* RbMnF5 (P4/m): r2SCAN+U volume 16.3 Å³ per atom
* LaTiOsO6 (Cmm2): r²SCAN formation energy -2.63 eV per atom
* RbTi(CO3)2 (R-3m): r2SCAN+rVV10 net magnetic moment 0.00 μB per atom
* Y2H5Cl (R3m): r2SCAN+D4 volume 12.4 Å³ per atom